First-principles data

Formula & Symmetry & System & Functional & Longitudinal modulus, as AMSET was given it [GPa] \\
\hline
Sn$_2$NaCsSb$_2$ & #156 & temperature: 600, bands: hse06, carriers: electrons, doping: 19 & strained cells' stresses (r2SCAN+rVV10) & 46 \\
Cs2CuSbCl6 & Fm-3m & temperature: 300, bands: hse06, carriers: electrons, doping: 19 & strained cells' stresses (r2SCAN+U+rVV10) & 54 \\